Calculated properties

At the r2SCAN+rVV10 level, the reaction SnH4(g) + H* → SnH3* + H2(g) (exchange with a surface group; the two bonds swap partners) at a surface Si atom that is rebonded to a step on H-covered Si(001)-2×1 with rebonded SB steps (4.73 nm² cell) (remark: not checked against measurements; a lower path may exist) shows an activation barrier (from the adsorbed state) of 2.25 eV, a transition-state energy (relative to the separated reactants) of 2.00 eV, a reverse barrier (from the adsorbed products) of 2.48 eV and an overall barrier (largest rise from any state to a later one, desorption included) of 2.25 eV.
At the r2SCAN+rVV10 level, the etch step (*O)2(*S)SiF + HF(g) + HF(g) → (*O)(*S)SiF2 + *OH + HF(g) (HF breaking the Si-O back bond, with a second HF as the proton's relay; S in place of one of the site's O neighbours) on α-cristobalite SiO$_{2}$(101) with 4.9 ≡Si-OH per nm² (one OH per surface Si bearing it) (1.63 nm² cell) (remark: this method missed its lab check on barriers; a higher saddle may lie on the way) shows an activation barrier (from the adsorbed state) of 1.64 eV, a transition-state energy (relative to the separated reactants) of 0.28 eV and a reverse barrier (from the adsorbed products) of 0.84 eV.
According to rev-vdW-DF2//r2SCAN+rVV10, the reaction SiCl2(g) + Cl* → SiCl3* (insertion in a surface bond) at a surface Ge atom on Cl-covered Ge(110) (1.36 nm² cell) (remark: not checked against measurements; includes the strain of a crowded layer) has an activation barrier (from the adsorbed state) of 0.45 eV, a transition-state energy (relative to the separated reactants) of 0.01 eV, a reverse barrier of 1.66 eV and an overall barrier (largest rise from any state to a later one) of 0.45 eV.
According to r2SCAN+rVV10, the ligand transfer O* + CCl4 → O-CCl3* + Cl*, which hands Cl to a top Al atom (originally bonded to 3 O) on adsorbate-free α-Al$_{2}$O$_{3}$(0001) (1.37 nm² cell) (remark: not checked against measurements; the saddle may be that of another motion) has an activation barrier (from the adsorbed state) of 0.44 eV, a transition-state energy (relative to the separated reactants) of -0.30 eV and an overall barrier (largest rise from any state to a later one) of 0.44 eV.
At the optB88-vdW//r2SCAN+rVV10 level, the reaction N-H* + Ru(cymene)(chd) → N-Ru(chd)(cymene·H)* (Ru(cymene)(chd) = (1,3-cyclohexadiene)(p-cymene)ruthenium) on AlN(0001), with NH2 on three in four of the top Al atoms and NH3 on the rest (1.00 nm² cell) (remark: r2SCAN+rVV10 missed its lab check on barriers; a lower path may exist; crowded by its periodic images; the polar slab has an unscreened field) shows an activation barrier (from the adsorbed state) of 2.51 eV and a transition-state energy (relative to the separated reactants) of 1.38 eV.
According to HSE06-D3(BJ)//r2SCAN+rVV10, the etch step SF6(g) → 2 F (each on 2 Hf) + SF4 (on 1 O) (SF6 breaking its S-F bond) on uncovered monoclinic HfO$_{2}$ (001) (1.06 nm² cell) (remark: not checked against measurements; the surface is metastable, as it has a lower form) has an activation barrier (from the adsorbed state) of 1.51 eV, a transition-state energy (relative to the separated reactants) of 1.17 eV, a reverse barrier of 4.71 eV and an overall barrier (largest rise from any state to a later one) of 1.51 eV.
According to rev-vdW-DF2//r2SCAN+rVV10, the reaction Pt(MeCp)Me3 → C9H15Pt* + H* (dissociative adsorption) on Ru(0001) with a 0.25 ML p(2×2) O overlayer in hcp hollow sites (1.01 nm² cell) (remark: r2SCAN+rVV10 missed its lab check on barriers) has an activation barrier (from the adsorbed state) of 0.97 eV, a transition-state energy (relative to the separated reactants) of -0.04 eV, a reverse barrier of 0.17 eV and an overall barrier (largest rise from any state to a later one) of 0.97 eV.
At the r2SCAN+rVV10 level, the reaction Ge-H* + SiH4 → Ge-SiH3* + H2 on Si0.5Ge0.5(100)-(2×1), with one H on each dimer atom (1.22 nm² cell) (remark: this method missed its lab check on barriers; one random arrangement of the alloy) shows an activation barrier (from the adsorbed state) of 2.04 eV and a transition-state energy (relative to the separated reactants) of 1.84 eV.